{"formula": "HfTi2N2 (hafnium titanium nitride)", "sg": "#71", "xc": "HSE06", "density of states within about 0.2 eV of the Fermi level [states/eV per atom]": 0.301}
{"formula": "Fe-Pt-Ni compound Fe2PtNi4", "sg": "#8", "case": "(010)-oriented surface, film thickness 5.1 Å", "xc": "r2SCAN", "work function [eV]": 4.4}
{"formula": "NiPd3Cu8Si4", "sg": "Immm", "xc": "PBEsol", "volume [Å³ per atom]": 12}
{"formula": "Sr2CuO3 (strontium copper oxide)", "sg": "#71", "case": "H dopant on an O site (H_O) (next to 1 Cu), site fraction 1/15", "xc": "N12", "density of states within about 0.4 eV of the Fermi level [states/eV per atom]": 0.183}
{"formula": "Hf2TiS5Se", "case": "neutral missing S atom (V_S) (site 3 of 5) in a sheet, 27-atom simulation cell", "xc": "HSE06", "remark": "doubtful", "calculated widest gap near the Fermi level [eV]": 0.677}
{"formula": "V4AlSe8 (vanadium aluminum selenide)", "sg": "#216", "xc": "r2SCAN", "volume [Å³ per atom]": 20}
{"formula": "SrMg2F6 (strontium magnesium fluoride)", "sg": "#162", "xc": "PBEsol", "volume [Å³ per atom]": 14}
{"formula": "MgPd4Ag4", "sg": "I4/mmm", "xc": "WC", "calculated band gap [eV]": 0.0}
{"formula": "MgLa2MnO6 (magnesium lanthanum manganese oxide)", "sg": "#148", "xc": "PBEsol", "magnetic moment [μB per atom]": 0.3}
{"formula": "ZrRhCuSi2 (zirconium rhodium copper silicide)", "sg": "#119", "case": "(100)-oriented surface, film thickness 7.5 Å", "xc": "r2SCAN", "mean distance to the nearest neighbour [Å]": 2.411, "distance between the film's outermost nuclei [Å]": 6.115, "shortest distance between two atoms [Å]": 2.266}
{"formula": "La-Au-Ag-Ga compound La2Au4AgGa3", "sg": "#21", "case": "Si dopant on a Ga site (Si_Ga) (4-fold site), site fraction 1/9", "xc": "PBEsol", "substitution energy [eV]": -0.1}
{"formula": "PuReB2 (plutonium rhenium boride)", "sg": "#62", "case": "neutral missing Re atom (V_Re), 32-atom supercell, referenced to the pure elements", "xc": "SevenNet-0 (machine-learned potential)", "formation energy [eV]": 1.6}
{"formula": "Ti2Sn3SSe9", "sg": "P1", "xc": "r²SCAN+D3(BJ)", "density of states within about 0.4 eV of the Fermi level [states/eV per atom]": 0.315}
{"formula": "HfZr3CN3", "sg": "#99", "xc": "HSE06", "calculated band gap [eV]": 0.0}
{"formula": "Ba3SrMg2Si4O14", "sg": "Cm", "xc": "mBJ", "remark": "doubtful", "hole mass (harmonic mean over directions) [m_e]": 4.629}
{"formula": "Ir-Pt-Ni-Al compound Ir2PtNiAl4", "sg": "#99", "case": "(110)-oriented surface, film thickness 10.4 Å", "xc": "PBEsol", "work function [eV]": 5.0}
{"formula": "HfTi3As2P2", "sg": "P3m1", "case": "C substituting for P (next to 6 Ti), 1 in 8", "xc": "r2SCAN", "lattice constant a [Å]": 3.571, "lattice constant c [Å]": 11.98, "mean distance from the doped site to its 6 nearest neighbours [Å]": 2.218, "change in volume per atom [%]": -1.942}
{"formula": "RuO2 (ruthenium oxide)", "sg": "#205", "case": "Si dopant on an O site (Si_O), 6.25% Si doping", "xc": "r2SCAN", "density of states within about 0.4 eV of the Fermi level [states/eV per atom]": 0.528}
{"formula": "CdZnSiGeAs4", "sg": "#82", "xc": "HSE06", "calculated band gap [eV]": 1.3}
{"formula": "BaSn2Te3 (barium tin telluride)", "sg": "#15", "case": "(100)-oriented surface, film thickness 14.0 Å", "xc": "TM", "calculated band gap [eV]": 1.0}
{"formula": "Ca2IrCuN (calcium iridium copper nitride)", "sg": "#123", "case": "neutral missing Ir atom (V_Ir), 30-atom simulation cell", "xc": "r2SCAN", "density of states within about 0.4 eV of the Fermi level [states/eV per atom]": 0.360}
{"formula": "YOCl", "sg": "#166", "case": "Te dopant on a Cl site (Te_Cl), site fraction 1/8", "xc": "r²SCAN+D3(BJ)-ATM", "calculated widest gap near the Fermi level [eV]": 2.457, "calculated gap between filled and empty levels [eV]": 0.000}
{"formula": "Y-Mg-Zn-Ga compound Y3MgZnGa", "sg": "#8", "xc": "r²SCAN+SOC", "calculated band gap [eV]": 0.0}
{"formula": "Ag2Ga2Te3Se", "sg": "#42", "xc": "r2SCAN", "volume [Å³ per atom]": 29}
{"formula": "Ba2SnGe", "sg": "Amm2", "case": "(010) surface, 5.2 Å film", "xc": "MACE-MPA-0 (machine-learned potential)", "surface energy [J/m²]": 0.5}
{"formula": "Mg2Si3O8", "sg": "#12", "xc": "SevenNet-l3i5 (machine-learned potential)", "formation energy [eV per atom]": -2.7}
{"formula": "LaMn2BSi2", "sg": "#123", "case": "Al dopant on a Si site (Al_Si), site fraction 1/8", "xc": "r2SCAN", "remark": "doubtful", "substitution energy [eV]": 0.2}
{"formula": "BaSr2Ga2Al3", "sg": "P63/mmc", "xc": "BEEF-vdW", "density of states within about 0.4 eV of the Fermi level [states/eV per atom]": 0.442}
{"formula": "CaCdOS", "sg": "#25", "xc": "PBEsol", "highest zone-centre vibration of the computed cell [cm⁻¹]": 484.4}
{"formula": "Ta-W compound Ta3W5", "sg": "#229", "case": "vanadium dopant on a Ta site, site fraction 1/12", "xc": "HSE06", "density of states within about 0.4 eV of the Fermi level [states/eV per atom]": 0.476}
{"formula": "Mg-Au-Sn compound Mg2Au4Sn", "sg": "#12", "case": "Ga dopant on an Au site (Ga_Au) (next to 8 Au and 6 Mg), site fraction 1/24", "xc": "PBEsol", "density of states within about 0.4 eV of the Fermi level [states/eV per atom]": 0.281}
{"formula": "Pt-Zn-Ga compound Pt4Zn3Ga", "sg": "#139", "case": "(100)-oriented surface, film thickness 4.0 Å", "xc": "HSE06", "remark": "doubtful: it includes the strain energy of another functional's geometry", "surface energy [J/m²]": 1.6}